Calculated properties

PBEsol predicts that PtPb (space group P63/mmc) (-1% biaxial strain in the (10-10) plane) has a near-Fermi-level density of states (DOS, window half-width ≈ 0.2 eV) of 0.468 states/eV per atom, an average band velocity magnitude at E_F of 8.211 10⁵ m/s, a strain-induced change in total energy of 2.501 meV atom⁻¹ and an average in-plane normal stress (+ tensile, − compressive) of -1.710 GPa.

WC predicts that Na4MgCu intermetallic (space group I422) has a near-Fermi-level density of states (DOS, window half-width ≈ 0.2 eV) of 0.415 states/eV per atom.

PBEsol gives YGa3N4 (space group Pmmm) (remark: doubtful) a near-Fermi-level density of states (DOS, window half-width ≈ 0.2 eV) of 0.065 states/eV per atom.

LDA gives HfTi2Cr2N5 (space group R3m) a near-Fermi-level density of states (DOS, window half-width ≈ 0.2 eV) of 0.410 states/eV per atom, a spin polarization near the Fermi level of -5.82 % and a largest atomic spin magnetic moment of 1.865 Bohr magnetons.

PBE+D3(BJ) predicts that zirconium diselenide (space group Fm-3m) (remark: doubtful) has a near-Fermi-level density of states (DOS, window half-width ≈ 0.2 eV) of 0.477 states/eV per atom.

r2SCAN predicts that MoB2 (space group P6/mmm) (on the lattice of VB2) has a near-Fermi-level density of states (DOS, window half-width ≈ 0.2 eV) of 0.383 states/eV per atom, an average band velocity magnitude at E_F of 7.744 10⁵ m/s, a Hill shear modulus of 239.9 GPa, a polycrystalline Young's modulus (Hill) of 620.6 GPa, a stiffness matrix element C11 of 816.1 GPa and a stiffness matrix element C12 of 298.9 GPa. In experiments on unstrained MoB2 (phase not stated), the Young's modulus is 569 GPa.

LDA predicts that AsGaSe2Te (space group R3m) has a near-Fermi-level density of states (DOS, window half-width ≈ 0.2 eV) of 0.165 states/eV per atom.

PBEsol+D3(BJ) gives ordered Na0.5Li0.5Au (space group P4/mmm) (pressure: 2 GPa) a near-Fermi-level density of states (DOS, window half-width ≈ 0.2 eV) of 0.270 states/eV per atom.